{"formula": "Ga2Al2AsSb3", "sg": "P3m1, no. 156", "case": "under biaxial strain of +1% in the (11-20) plane", "xc": "PBEsol", "remark": "without LO-TO splitting", "highest Γ-point phonon frequency [cm-1]": 321}
{"formula": "K2NaH2F", "sg": "Cm, no. 8", "xc": "PBEsol", "ε_s": 21.3}
{"formula": "Cs2SrSnTe4", "sg": "I-42m, no. 121", "xc": "PBEsol", "remark": "without LO-TO splitting", "highest Γ-point phonon frequency [cm-1]": 175}
{"formula": "Ca2Pd2Cu", "sg": "Immm", "xc": "PET-OMAD-S (machine-learned potential)", "K_0 [GPa]": 74}
{"formula": "BaZn2Sn3", "sg": "P6/mmm, no. 191", "xc": "PBEsol", "remark": "without LO-TO splitting", "highest Γ-point phonon frequency [cm-1]": 175}
{"formula": "CaCu4Bi2", "sg": "R-3m, no. 166", "xc": "MACE-MPA-0 (machine-learned potential)", "formation energy [eV/atom]": -0.07}
{"formula": "TiTaNb6", "sg": "Amm2, no. 38", "xc": "r2SCAN+SOC", "D(E) averaged from about 0.2 eV below to about 0.2 eV above E_F [states/eV per atom]": 1.405}
{"formula": "Fe6Pt4NiPd", "sg": "I4/mmm", "xc": "HSE06", "formation energy [eV/atom]": -0.44}
{"formula": "Zr3Ag2AuAl3", "sg": "P-62m, no. 189", "case": "fixed Zr3Rh2AuAl3 cell", "xc": "LDA", "D(E) averaged from about 0.2 eV below to about 0.2 eV above E_F [states/eV per atom]": 0.557}
{"formula": "zinc-blende BeSe", "case": "+1.5% [001]/[110] shear strain", "measured": "unstrained BeSe (zincblende, F-43m): smallest direct gap = 5.5 eV (direct gap at zone centre)", "xc": "HSE06", "calculated E_g^dir [eV]": 5.296}
{"formula": "CuPt-ordered InGaP2", "sg": "R3m, no. 160", "case": "under biaxial strain of +2% in the (10-10) plane", "measured": "Ga0.5In0.5P (alloy, F-43m): electron mobility = 3000 cm²/(V s) (2e+15 carriers per cm³, 300 K, undoped, n-type), hole mobility = 40 cm²/(V s) (1e+18 carriers per cm³, 300 K, p-type, Zn-doped)", "xc": "PBEsol on HSE06 bands+SOC", "isotropic average of the electron mobility at T = 300 K [cm²/(V s)]": 2533, "mean electron mobility in the plane of strain at 300 K [cm²/(V s)]": 2450, "electron mobility perpendicular to the strained plane at 300 K [cm²/(V s)]": 2699, "one-third of the trace of the hole mobility tensor at 300 K [cm²/(V s)]": 271.9, "mean in-plane hole mobility at 300 K (plane of strain) [cm²/(V s)]": 123.6, "hole mobility perpendicular to the strained plane at 300 K [cm²/(V s)]": 568.7}
{"formula": "In2Ga2S5Se", "sg": "C2, no. 5", "case": "uniaxial strain ε = -3% along [100]", "xc": "PBEsol", "energy relative to the unstrained structure [meV atom⁻¹]": 4.788, "stress along the uniaxial loading direction (positive for tension) [GPa]": -2.608}
{"formula": "KNa2P", "sg": "R3m", "xc": "PBEsol", "remark": "without LO-TO splitting", "highest Γ-point phonon frequency [cm-1]": 236}
{"formula": "Al5P3As2", "sg": "C2, no. 5", "xc": "PBEsol", "remark": "doubtful", "electron band mass [m_0]": 0.31}
{"formula": "Pt2NiCuAl2", "sg": "R3m, no. 160", "case": "+6.75% [1-100]/[11-20] shear strain", "xc": "PBEsol", "lowest optical-branch frequency at the BZ center (negative for an imaginary mode) [cm-1]": 54.28}
{"formula": "Cd2Mg4S5Se", "sg": "R3m, no. 160", "xc": "LDA", "V/N [Å³ per atom]": 23.6}